Task: estimate the PBEsol result for a neutral Ga-on-Co antisite (Ga<sub>Co</sub>) in orthorhombic BaCo<sub>2</sub>Ga<sub>3</sub> [No. 63] (24-atom cell, from the pure elements).
Answer: E<sub>form</sub> 0.2 eV

Q: What does HSE06 give for a neutral vacancy on the O sublattice (V<sub>O</sub>) (site 2 of 3) in monoclinic CdZn<sub>2</sub>O<sub>3</sub> [No. 9] (36-atom cell, from the pure elements) (remark: doubtful: it includes the strain energy of another functional's geometry)?
A: The E<sub>form</sub> is 3.4 eV.

Task: estimate the PBEsol result for a neutral Hf-on-Ni antisite (Hf<sub>Ni</sub>) in cubic HfRhNiSn [No. 216] (32-atom cell, from the pure elements).
Answer: E<sub>form</sub> 1.0 eV

Q: What does HSE06 give for neutral interstitial N (N<sub>i</sub>) in monoclinic Mg<sub>7</sub>In [No. 12] (32-atom cell, Mg-rich) (remark: doubtful: it includes the strain energy of another functional's geometry)?
A: The E<sub>form</sub> is -0.4 eV.